| compound | symmetry | functional | onset of direct absorption at 1 per μm [eV] | computed onset above band gap [eV] | onset of direct absorption at 10 per μm [eV] | direct absorption at 589 nm [per μm] | efficiency of an ideal solar cell 0.5 μm thick by direct absorption [%] |
|---|---|---|---|---|---|---|---|
| FrBrCl3 | P1 | r2SCAN+rVV10 shifted to the HSE06 gap | 3.67 | 0.09 | 3.73 | 0.00 | 0.7 |
| monoclinic PbZrO₃ | Cm, monoclinic | r2SCAN shifted to the HSE06 gap | 3.86 | 0.20 | 4.68 | 0.00 | 0.2 |
| BaCaMn2O5 | P4/mmm | r2SCAN+U shifted to the HSE06 gap | 3.22 | 0.25 | 3.72 | 0.00 | 2.5 |
| monoclinic CaTeF₆ | C2/m, monoclinic | r2SCAN shifted to the HSE06 gap + spin-orbit coupling | 5.41 | 0.02 | 5.47 | 0.00 | 0.0 |